First-principles data

PBE0-D3(BJ)/SMD//B3LYP-D4 predicts that the aqueous cleavage of the B-O bond of BF2-OSi(OH)3 (a cluster model of borosilicate glass) by OH⁻ with N(CH3)4⁺ (3 further explicit waters, etchant at 1 mol/L, its parts already together, associative path) (remark: this method missed its lab check) has a Gibbs free energy of association of the separated reactants into the reactant complex at 25 °C of -30.4 kJ/mol, a ΔG of the first intermediate (adduct) vs. separated reactants at 25 °C of -113.6 kJ/mol, a Gibbs free energy change from the isolated reactants to the second transition state (involving 3 H transfers) at 25 °C of -24.9 kJ/mol, a Gibbs free energy of the second intermediate (adduct) relative to the separated reactants at 25 °C of -23.8 kJ/mol, a Gibbs free energy change from the isolated reactants to transition state 3 (boron–oxygen bond scission) at 25 °C of -21.0 kJ/mol and a relative Gibbs energy of the post-reaction complex (25 °C, separated reactants as zero) of -112.1 kJ/mol.
ωB97M-V//ωB97X-D3(BJ) gives the gas-phase dissociative ionization e⁻ + LaEt2(NH2) → LaEt2 + NH2⁺ + 2 e⁻ (remark: not checked against measurements) a thermodynamic threshold (T = 0 K) of 15.29 eV.
r2SCAN molecular dynamics predicts that the recoil ejection of H2O from the surface of monoclinic HfO₂(1̄11) with a hydroxylated surface of 2.3 μ1-OH and 2.3 bridging OH per nm², onto which 6.1 HF per nm² were added (kick along the outward normal to the group H2O as a whole, which has no covalent bonds to the surface and whose O is outermost, 1.31 nm² cell at 0 K) (remark: not checked against measurements) has an outward E_kin of H₂O after escape (estimate for 0.9462 eV recoil) of 0.08 eV and an outward E_kin of H₂O after escape (estimate for 1.577 eV recoil) of 0.71 eV.
DFT (r2SCAN) gives cubic cadmium(II) selenide (F4̄3m) (in shear on (111) along [1-10], other stresses relaxed) a true stress in shear at 38.5% strain of 2.06 GPa.